We ran r2SCAN on Y3CO [C2/m] and found that its E_hull (compound itself excluded from the hull) is 21 meV atom⁻¹, its energy of cohesion is 6.11 eV per atom and its N(E_F) is 0.39 per eV per atom.